1. 3C-SiC, Cu_Si, 3C polytype, charge -1, spin 1, about C3v symmetry, nucleus: C with 3 Si at 1.82 Å and 1 Cu at 1.99 Å, 1.99 Å from the atom with the most spin: HSE06 ¹³C hyperfine tensor eigenvalue with the smallest absolute value -2.20 MHz, intermediate-magnitude principal value of the ¹³C hyperfine tensor -2.20 MHz, principal ¹³C hyperfine coupling constant of largest magnitude -3.88 MHz, core polarisation term of the ¹³C isotropic HFCC -2.01 MHz
2. C (Fd-3m), Be on C's site next to Si on C's site, charge -1, spin 1/2, about C3v symmetry, nucleus: C with 4 C at 1.52 to 1.55 Å, 2.66 Å from the atom with the most spin, mean of 3 alike: HSE06 ¹³C hyperfine tensor eigenvalue with the smallest absolute value 8.03 MHz, intermediate-magnitude principal value of the ¹³C hyperfine tensor 8.12 MHz, principal ¹³C hyperfine coupling constant of largest magnitude 13.4 MHz, core polarisation term of the ¹³C isotropic HFCC -1.56 MHz